First-principles data

DFT (r2SCAN) predicts that Ge at the Σ5 (310)[001] symmetric tilt grain boundary in fcc Rh (substituting for Rh 0.6 Å from the boundary plane, one solute atom per 0.91 nm²) (remark: this method missed its lab check) has a segregation energy relative to a substitutional site in bulk Rh (negative = favorable segregation) of -0.62 eV.